## thermal AB cycle for Ir ALD on Ir(111) (A: (MeCp)Ir(chd), B: (CH3)2NNH2), doses: 10 Pa for 2 s then 100 Pa for 10 s, with 5 s purges, chd: 1,3-cyclohexadiene
a mean-field microkinetic model on optB88-vdW//rev-vdW-DF2 (worse than guessing on published processes) results
remark: this model missed its lab check; the model has no sink for the precursor's carbon, so any that stays limits growth; no growth of Ir, with solid C favoured; that may be false, as this functional puts deposition too far uphill
net Ir GPC at 100 °C: 0.00 atoms/nm²
net Ir GPC at 200 °C: 0.00 atoms/nm²
net Ir GPC at 300 °C: 0.00 atoms/nm²
net Ir GPC at 400 °C: 0.054 atoms/nm²